Within HSE06 hybrid DFT, Fe3 O12 Sc4 V1 (P-1, no. 2) (remark: doubtful: it includes the strain energy of another functional's geometry) is found to have an energy of mixing from ScVO3 and ScFeO3 in the Pnma structure of 30.40 meV/atom.